Calculated properties

missing In atom with H added, near the boundary of amorphous HfO2 on amorphous In3GaZn2O8 (in the amorphous In3GaZn2O8, 3.2 Å away from interface 1) was studied in DFT (r2SCAN) (remark: one site in one model; the glass itself may hold the carrier; the same calculation in HSE06 missed its lab check), where its Fermi level above the amorphous In3GaZn2O8 VBM at which charge states 0 and -2 have equal formation energy equals 0.46 eV.
Within DFT (r2SCAN), O vacancy near the amorphous Al2O3/amorphous In3GaZn2O8 interface (a-Al2O3 side, 2.1 Å from interface 2, site with 2 Al nearest neighbors) (remark: one site in one model; one charge is only metastable; the same calculation in HSE06 missed its lab check) is found to have a Fermi level above the amorphous In3GaZn2O8 VBM at which charge states +1 and 0 have equal formation energy of 1.66 eV.